Calculated properties

At the ωB97M-V without VV10//ωB97X-D3(BJ) level, gaseous Ti(NMe2)3(SMe) (name: tris(dimethylamido)(methanethiolato)titanium) (remark: not checked against measurements) shows a mean static electronic polarizability of 27.3 Å³.

According to ωB97M-V without VV10//ωB97X-D3(BJ), gaseous MoO2(NH2)(iPr-amd) (name: amido(N,N'-diisopropylacetamidinato)dioxomolybdenum) (remark: not checked against measurements) has a mean static electronic polarizability of 25.0 Å³.

At the ωB97M-V without VV10//ωB97X-D3(BJ) level, gaseous SnMe3(NiPr2) (name: (diisopropylamido)trimethyltin) (remark: not checked against measurements) shows a mean static electronic polarizability of 23.7 Å³.

According to ωB97M-V without VV10//ωB97X-D3(BJ), gaseous NbF4(OiPr) (name: tetrafluoro(isopropoxo)niobium) (remark: not checked against measurements) has a mean static electronic polarizability of 12.3 Å³.

At the ωB97M-V without VV10//ωB97X-D3(BJ) level, gaseous TiCl3(Me-amd) (name: trichloro(N,N'-dimethylacetamidinato)titanium) (remark: not checked against measurements) shows a mean static electronic polarizability of 21.7 Å³.